| compound | symmetry | method | logarithmic average phonon frequency ω$_{log}$ [meV] | λ × mean-squared phonon energy [meV²] |
|---|---|---|---|---|
| ScMg6 | R-3m | PBEsol | 13.6 | 124 |